DFT results

[GGA-PBEsol] hexagonal calcium antimonide CaSb [P63/mmc]: computed bandgap = 0.00 eV
[HLE16] Al2Ga4As3Sb3 [P3m1]: computed bandgap = 0.18 eV
[optB86b-vdW] monoclinic Bi3SbSe4Te2 [Cm]: computed bandgap = 0.36 eV
[vdW-DF-cx] Ba2NH [P-3m1]: computed bandgap = 1.52 eV